transition-state theory on optB88-vdW//r²SCAN+rVV10 run on a-SiO2 with a surface OH coverage of 4.1 per nm², reaction OH* + nPrCOOH → C4H7O2* + H2O (nPrCOOH = butanoic acid), surface cell area 1.45 nm², p = 10 Pa (remark: not checked against measurements; one patch of a glass that a learned potential made; the slab has a lower form) finished: Arrhenius-form activation energy for release of the gaseous product from the surface at 250 °C = 0.57 eV, log10 of the rate coefficient for desorption of the gaseous product in s⁻¹ at 250 °C = 10.1